Computed values

orthorhombic PbCsBr3 (Pnma, No. 62) by r²SCAN (remark: without LO-TO splitting) -> top zone-centre optical mode 148 cm^-1
RhCaF6 (R-3, No. 148) by HSE (remark: doubtful: it relaxed to a cell whose proportions differ from the given one's by over 8%) -> volume per atom 16.3 Å³/atom
Pb2CGe (P63mc, No. 186) by LDA+SOC -> density of electronic states g(E) within roughly 0.2 eV on either side of the Fermi level 0.327 states/eV per atom
MgCd2Te3 (P3m1) by r²SCAN (remark: without LO-TO splitting) -> top zone-centre optical mode 257 cm^-1
SrNa2SiSSe3 (Cm) by GGA-PBEsol -> wavenumber of the lowest-lying optical phonon at the Brillouin zone centre (negative if imaginary) 66.76 cm^-1
CuScBaTe3 (P21/m, No. 11) by HSE -> computed direct band gap 0.866 eV
zinc-blende SiGe (F-43m, No. 216), -0.5% uniaxial strain along [110] by rSCAN -> E_strain 0.267 meV/atom, σ (uniaxial, tension positive) -0.804 GPa
YPt3P (P4mm), -1% biaxial strain in the (001) plane by GGA-PBEsol -> volume per atom 16.8 Å³/atom
GaZn3Ba (I4mm, No. 107) by HSE -> volume per atom 22.7 Å³/atom
La3LuS4TeSe (P1) by GGA-PBEsol -> bulk modulus B_0 42 GPa
2H-CuYO2 (P63/mmc, No. 194), -0.5% biaxial strain in the (0001) plane by BLYP -> computed direct band gap 2.712 eV
AgMgCsS2 (Cmme, No. 67), -3% biaxial strain in the (010) plane by HSE -> computed energy gap 3.23 eV